Computed values

| Compound | Space group | Functional | Calculated band gap [eV] |
|---|---|---|---|
| monoclinic Nb-W-Mo compound Nb$_2$WMo$_2$ | C2/m | PW91 | 0.00 |